- wurtzite ZnO with Cd on 8.33% of the cation sites, (0001) film at +2% biaxial strain, one quasi-random Zn44Cd4O48 cell, lowest unconstrained path found for polarization reversal in 48 formula units: DFT-LDA (remark: not checked against measurements) ΔE_sw (switching barrier) 55.6 meV per formula unit
- Si solute at the Ru(0001)∥BLG coincidence-lattice interface, one solute in every 0.82 nm², 13:16 surface cells coincident, 13.9° twist, graphene lattice strained by -1% and -1%: RPBE+D4 (remark: not checked against measurements; an idealized interface, with no sites tried inside the graphene; its dispersion energy is unsure; its electronic state is unsure) impurity segregation energy from substitutional solution in bulk ruthenium, energetically most favourable site (negative if bound) -1.06 eV
- zincblende ZnS, interstitial Ru, dopant-favourable growth limit, μ_Ru − μ_Ru(elemental) = 0 eV: r2SCAN with HSE06 band edges (remark: a lower state may be missing; not checked against measurements) formation energy E_f of the defect with charge +2 for a Fermi level at the top of the valence band 0.76 eV, formation energy E_f of the defect with charge +1 for a Fermi level at the top of the valence band 2.08 eV, formation energy E_f of the defect with charge 0 for a Fermi level at the top of the valence band 4.17 eV, formation energy E_f of the defect with charge -1 for a Fermi level at the top of the valence band 7.29 eV, formation energy E_f of the defect with charge -2 for a Fermi level at the top of the valence band 10.61 eV, formation energy with the Fermi level at midgap 3.77 eV
- zinc-blende AlAs in F-43m, interstitial Mn, in the lowest form on its migration path: HSE06 hybrid DFT (remark: not checked against measurements) trace of the relaxation volume tensor for q = +2, E_F at the VBM 14.0 Å3, charge-state +2 relaxation volume, Fermi level pinned to the conduction band edge 7.1 Å3
- initially clean GaN(10-10) with 3.0 nm⁻² of N replaced, each by 3 F, reaction N(surface) + 3 HF(g) → 3 F(surface) + NH3(g), periodic surface cell, 0.99 nm² in area: r2SCAN+rVV10 (remark: not checked against measurements) ΔE_r averaged over coverage from 0 to this value -3.80 eV, mean energy of reaction for raising the coverage from 2.0 per nm² to this value -3.45 eV
- SiH3(NMe2) adsorbed on α-cristobalite SiO2(101) with 4.9 Cl per nm², coverage 0.61 per nm², intact: r2SCAN+rVV10 (remark: not checked against measurements) E_ad (negative values indicate attraction to the surface) -0.36 eV
- unsupported (001) nanosheet comprising 6 cationic layers of orthorhombic Pca21-ZrO2, polar direction c, 1×2 lateral cell, positive face capped with 2 OH⁻ and negative face with 2 H⁺, 2 La atoms on the Zr sublattice and 1 vacant O site per 53 Å² cell, dopants confined to the outermost cation layer of the negative-polarity face: one-shot HSE06 on r2SCAN+rVV10 orbitals and geometries (remark: not checked against measurements) La solution energy with hexagonal La2O3 as reactant and monoclinic ZrO2 as product -0.788 eV per La
- rocksalt MgO, Sc substitutional on Mg paired with a Sc substitutional on Mg, charge 0, spin 1, about D2h symmetry, nucleus: O with 5 Mg at 2.07 to 2.12 Å and 1 Sc at 2.25 Å, 2.25 Å from the atom with the most spin, mean of 4 alike: r2SCAN on HSE06 geometries (remark: the sign means little, as η is near 1) ¹⁷O C_Q 0.29 MHz